First-principles data

## sixth transition state in the aqueous cleavage of the Si-N bond of Si(OSiH3)(NH2)2-NHSiH3 (a cluster model of silicon oxynitride) by two HF, 3 further explicit waters, etchant at 1 mol/L, its parts already together, associative path; at this point: Si-N breaks
ωB97M-V/SMD//B3LYP-D4 results
Wiberg bond index (WBI) for the Si-N bond to the departing group: 0.09
partial charge on the central Si from IAO population analysis: 1.87 e
leaving N atom charge (IAO): -1.01 e

## the fourth transition state in the aqueous cleavage of the Si-N bond of SiF3-N(CH3)2 (a cluster model of SiCN) by F⁻, 3 further explicit waters, etchant at 1 mol/L, associative path; at this point: Si-N breaks
ωB97M-V/SMD//B3LYP-D4 results
Wiberg bond index (WBI) for the Si-N bond to the departing group: 0.03
partial charge on the central Si from IAO population analysis: 2.04 e
leaving N atom charge (IAO): -0.52 e

## third transition state in the aqueous cleavage of the Si-N bond of Si(OSiH3)(NH2)2-NHSiH3 (a cluster model of silicon oxynitride) by water (helped by NH3), 3 further explicit waters, etchant at 1 mol/L, associative path; at this point: H transfer
ωB97M-V/SMD//B3LYP-D4 results
Wiberg bond index (WBI) for the Si-N bond to the departing group: 0.75
partial charge on the central Si from IAO population analysis: 1.74 e
leaving N atom charge (IAO): -1.17 e

## fourth TS on the aqueous pathway for H3PO4-induced Si–N bond cleavage in the SiF3–NHCH3 cluster representing SiCN, 3 further explicit waters, etchant at 1 mol/L, associative path; at this point: H transfer
ωB97M-V/SMD//B3LYP-D4 results
Wiberg bond index (WBI) for the Si-N bond to the departing group: 0.44
partial charge on the central Si from IAO population analysis: 1.93 e
leaving N atom charge (IAO): -0.61 e

## first intermediate in the aqueous cleavage of the Si-N bond of Si(OSiH3)(NH2)2-NHSiH3 (a cluster model of silicon oxynitride) by H3PO4 with H3O⁺, 3 further explicit waters, etchant at 1 mol/L, its parts already together, associative path; at this point: adduct
ωB97M-V/SMD//B3LYP-D4 results
Wiberg bond index (WBI) for the Si-N bond to the departing group: 0.78
partial charge on the central Si from IAO population analysis: 1.80 e
leaving N atom charge (IAO): -1.17 e

## INT3 of H3PO4-assisted hydrolysis of the Si-N bond in the Si₃N₄ cluster model Si(NH2)3-NHSiH3 in aqueous solution, 3 further explicit waters, etchant at 1 mol/L, associative path; at this point: adduct
ωB97M-V/SMD//B3LYP-D4 results
Wiberg bond index (WBI) for the Si-N bond to the departing group: 0.54
leaving N atom charge (IAO): -0.97 e

## TS1 for hydrolysis of the Si-N bond by water in the silicon nitride cluster Si(NH2)2(OH)-NHSiH3, aqueous, 2 further explicit waters, in pure water, associative path; at this point: Si-O forms and 2 H transfers
ωB97M-V/SMD//B3LYP-D4 results
Wiberg bond index (WBI) for the Si-N bond to the departing group: 0.73
partial charge on the central Si from IAO population analysis: 1.75 e
leaving N atom charge (IAO): -1.19 e
Si-O Wiberg bond order (forming bond): 0.34

## first intermediate in the aqueous cleavage of the Si-N bond of Si(OSi(OH)3)(OH)2-NHSiH3 (a cluster model of nitride with silica on it) by water (helped by NH3), 3 further explicit waters, etchant at 1 mol/L, associative path; at this point: adduct
ωB97M-V/SMD//B3LYP-D4 results
Wiberg bond index (WBI) for the Si-N bond to the departing group: 0.74
partial charge on the central Si from IAO population analysis: 1.81 e
leaving N atom charge (IAO): -1.18 e